rev-vdW-DF2 run on CHCHCCHO* + O* → CHCHCCO* + OH* step on the (100) surface of Ir finished: C-H bond length in the transition state (breaking bond) = 1.37 Å, forming H-O bond distance at the TS = 1.17 Å, abs(ν_imag) at the TS, rigid slab = 1057 cm-1, transition-state net Bader charge of the adsorbate = -0.95 e, ZPE difference between transition state and initial state = -0.18 eV
rev-vdW-DF2 run on conversion of Ru(acac)3* to co-adsorbed Ru(CH3C(O)CHC(CH2)O)(acac)2* and H* on Ru(10-15) covered beforehand with 8.9 H per nm², 1.69 nm² cell, acac: acetylacetonate finished: C-H bond length in the transition state (breaking bond) = 1.42 Å, abs(ν_imag) at the TS, rigid slab = 631 cm-1, transition-state net Bader charge of the adsorbate = -1.27 e, ZPE difference between transition state and initial state = -0.11 eV